{"compound": "monoclinic V2FeO6", "space_group": "C2/m", "method": "r2SCAN+U", "Fe-site V_zz [×10²¹ V/m²]": 12.1, "EFG asymmetry parameter η at the Fe site": 0.42, "V-site V_zz [×10²¹ V/m²]": 4.94, "EFG asymmetry parameter η at the V site": 0.54, "magnitude of the V quadrupole coupling constant [MHz]": 6.21, "highest V NQR frequency [MHz]": 1.29}
{"compound": "orthorhombic Sn3GaSr4", "space_group": "Pmm2", "method": "r2SCAN meta-GGA", "D(E_F) [per eV per atom]": 0.27}
{"compound": "rhombohedral PdAg3F8", "space_group": "R-3m", "method": "r2SCAN meta-GGA", "Fermi-level DOS projected onto Ag 4d orbitals (per eV per Ag atom)": 0.87, "Fermi-level DOS projected onto Pd 4d orbitals (per eV per Pd atom)": 0.28, "Fermi-level DOS projected onto F 2p orbitals (per eV per F atom)": 0.16}
{"compound": "hexagonal PdCaO3", "space_group": "P6_322", "method": "r2SCAN shifted to the HSE06 gap", "direct-transition absorption onset at α = 1 × 10⁴ cm⁻¹ [eV]": 3.59, "theoretical offset of the absorption onset above the band gap [eV]": 0.15, "direct-transition absorption onset at α = 10 × 10⁴ cm⁻¹ [eV]": 4.03, "direct absorption coefficient at 589 nm [per μm]": 0.00, "η_max of an ideal 0.5 μm thick solar cell (direct transitions only) [%]": 0.9}